{"formula": "Hf4NbC5", "sg": "C2/m", "case": "neutral C vacancy (site 1 of 3), 30-atom cell, from the pure elements", "xc": "PET-OMat-S (machine-learned potential)", "formation energy [eV]": 1.15}
{"formula": "Ta3Pt", "sg": "Pm-3n", "case": "neutral O at an interstitial site, 32-atom simulation cell, Ta-rich chemical potentials", "xc": "DFT-r2SCAN", "formation energy [eV]": -2.46}
{"formula": "MgZn2S3", "sg": "I-4m2", "case": "neutral S vacancy (next to 4 Zn), 30-atom cell, from the pure elements", "xc": "DFT-PBEsol", "formation energy [eV]": 3.82}
{"formula": "YScAs2O8", "sg": "I-4m2", "case": "neutral As vacancy defect (site 1 of 2), 36-atom supercell, referenced to the pure elements", "xc": "PET-OMat-S (machine-learned potential)", "formation energy [eV]": 11.84}
{"formula": "ZrTaW14", "sg": "Cmmm", "case": "neutral W vacancy defect (site 3 of 6), 32-atom supercell, referenced to the pure elements", "xc": "BEEF-vdW", "remark": "doubtful: it includes the strain energy of another functional's geometry", "formation energy [eV]": 3.18}
{"formula": "HfIr6Si4", "sg": "P-6m2", "case": "neutral antisite Hf on the Ir sublattice (11-fold site), 33-atom supercell, referenced to the pure elements", "xc": "r2SCAN+SOC", "remark": "doubtful: it includes the strain energy of another functional's geometry", "formation energy [eV]": 0.05}
{"formula": "Co2PtNi2Al5", "sg": "P4mm", "case": "neutral Al vacancy defect (next to 5 Al, 4 Co and 4 Pt), 40-atom supercell, referenced to the pure elements", "xc": "DFT-PBEsol", "formation energy [eV]": 2.27}
{"formula": "AuCu4Sn3", "sg": "Pmm2", "case": "neutral Sn vacancy defect (site 1 of 3), 32-atom supercell, referenced to the pure elements", "xc": "AM05", "remark": "doubtful: it includes the strain energy of another functional's geometry", "formation energy [eV]": 2.30}
{"formula": "CaMg2La", "sg": "Fm-3m", "case": "neutral Ca vacancy defect, 32-atom supercell, referenced to the pure elements", "xc": "DFT-r2SCAN", "formation energy [eV]": 1.98}
{"formula": "cubic quadruple perovskite Mn7CdO12", "case": "neutral Mn vacancy defect (6-fold site), 40-atom supercell, referenced to the pure elements", "xc": "DFT-PBEsol", "formation energy [eV]": 2.49}
{"formula": "Ga5AlP2As4", "sg": "Pmm2", "case": "neutral antisite As on the Ga sublattice (site 4 of 5), 24-atom supercell, referenced to the pure elements", "xc": "DFT (LDA)", "remark": "doubtful: it includes the strain energy of another functional's geometry", "formation energy [eV]": 2.14}
{"formula": "Zr3S4Se2", "sg": "P-3m1", "case": "neutral Zr vacancy defect (next to 6 S), 36-atom supercell, referenced to the pure elements", "xc": "PET-OMat-S+D3(BJ) (machine-learned potential)", "formation energy [eV]": 9.16}
{"formula": "NbW2Mo8", "sg": "C2/m", "case": "neutral C at an interstitial site, 33-atom supercell, referenced to the pure elements", "xc": "DFT-PBEsol", "formation energy [eV]": 1.24}
{"formula": "In2Se", "sg": "P63/mmc", "case": "neutral Se vacancy defect, 24-atom simulation cell, In-rich chemical potentials", "xc": "optB88-vdW", "formation energy [eV]": 1.14}
{"formula": "ZrPd9Sb2", "sg": "P4/mmm", "case": "neutral antisite Zr on the Sb sublattice, 24-atom supercell, referenced to the pure elements", "xc": "DFT-r2SCAN", "formation energy [eV]": -1.82}
{"formula": "MgYAg6", "sg": "C2/m", "case": "neutral Ag vacancy defect (next to 8 Ag, 3 Mg and 1 Y), 32-atom supercell, referenced to the pure elements", "xc": "DFT-r2SCAN", "formation energy [eV]": 0.81}
{"formula": "ordered W0.75Mo0.25S1.25Te0.75", "sg": "Pm", "case": "neutral S vacancy defect (site 1 of 5), 24-atom supercell, referenced to the pure elements", "xc": "PET-OMat-S (machine-learned potential)", "remark": "doubtful: it includes the strain energy of another functional's geometry", "formation energy [eV]": 3.11}
{"formula": "In2S", "sg": "R-3m", "case": "neutral In vacancy defect (3-fold site), 24-atom simulation cell, In-rich chemical potentials", "xc": "DFT-r2SCAN", "remark": "doubtful: it includes the strain energy of another functional's geometry", "formation energy [eV]": -0.10}
{"formula": "CoC4N2H8O4", "sg": "C2/m", "case": "neutral C vacancy defect (3-fold site), 38-atom supercell, referenced to the pure elements", "xc": "SCAN+rVV10", "remark": "doubtful: it includes the strain energy of another functional's geometry", "formation energy [eV]": 4.86}
{"formula": "Sc3Ni8In", "sg": "P3m1", "case": "neutral Sc vacancy defect (next to 12 Ni and 4 Sc), 36-atom supercell, referenced to the pure elements", "xc": "r2SCAN+rVV10", "formation energy [eV]": 2.75}
{"formula": "MnFeSi2", "sg": "P4/mmm", "case": "neutral Si-on-Fe antisite, 32-atom cell, from the pure elements", "xc": "SCAN+rVV10", "remark": "doubtful: it includes the strain energy of another functional's geometry", "formation energy [eV]": 2.35}
{"formula": "LaRhNiGa2", "sg": "P4/nmm", "case": "neutral Ga vacancy defect (5-fold site), 30-atom supercell, referenced to the pure elements", "xc": "PET-OMat-S (machine-learned potential)", "formation energy [eV]": 2.35}
{"formula": "Ti2Ir", "sg": "I4/mmm", "case": "neutral Ti vacancy defect, 27-atom simulation cell, Ir-rich chemical potentials", "xc": "DFT-PBEsol", "formation energy [eV]": 2.67}
{"formula": "Ag9In2Ga", "sg": "P4/mmm", "case": "neutral Ag-on-In antisite, 24-atom cell, from the pure elements", "xc": "DFT-PBEsol", "formation energy [eV]": 0.13}
{"formula": "ZrTi3CrC5", "sg": "R3m", "case": "neutral Zr vacancy defect, 40-atom supercell, referenced to the pure elements", "xc": "DFT-PBEsol", "formation energy [eV]": 6.98}
{"formula": "Hg2Zn5S4Se3", "sg": "Cm", "case": "neutral Hg vacancy defect (next to 1 S and 3 Se), 42-atom supercell, referenced to the pure elements", "xc": "N12", "remark": "doubtful: it includes the strain energy of another functional's geometry", "formation energy [eV]": 1.20}
{"formula": "BaPbCl4", "sg": "P4/mmm", "case": "neutral Pb vacancy defect, 24-atom supercell, referenced to the pure elements", "xc": "PET-OMat-S (machine-learned potential)", "formation energy [eV]": 5.63}
{"formula": "Hf3Ti2N5", "sg": "I4/mmm", "case": "neutral H interstitial, 50-atom cell, from the pure elements", "xc": "MS-PBEl", "remark": "doubtful: it includes the strain energy of another functional's geometry", "formation energy [eV]": 1.86}
{"formula": "Ga5AlN3P3", "sg": "Cm", "case": "neutral Ga vacancy (next to 3 N and 1 P), 36-atom cell, from the pure elements", "xc": "r2SCAN+D3(BJ)-ATM", "formation energy [eV]": 4.64}
{"formula": "Ni2Au3CuSn6", "sg": "P-3m1", "case": "neutral Sn vacancy defect (site 1 of 3), 36-atom supercell, referenced to the pure elements", "xc": "BLYP", "remark": "doubtful: it includes the strain energy of another functional's geometry", "formation energy [eV]": 0.05}
{"formula": "Ga2B4As3Sb3", "sg": "P3m1", "case": "neutral Sb vacancy (site 3 of 3), 36-atom cell, from the pure elements", "xc": "DFT (LDA)", "remark": "doubtful: it includes the strain energy of another functional's geometry", "formation energy [eV]": 2.37}
{"formula": "Sn3PtS4Se4", "sg": "Pm", "case": "neutral Sn vacancy defect (next to 2 S and 4 Se), 24-atom supercell, referenced to the pure elements", "xc": "HSE06+D3(BJ)", "remark": "doubtful: it includes the strain energy of another functional's geometry", "formation energy [eV]": 4.47}